1. orthorhombic Ti2Hf3Ta3Si8 in Pmm2: GGA-PBEsol (remark: doubtful: it includes the strain energy of another functional's geometry) formation energy per atom -0.5 eV/atom